{"compound": "Ni3Ir", "space_group": "C2/m", "method": "vdW-DF-C09", "magnetization M [μB per atom]": 0.4}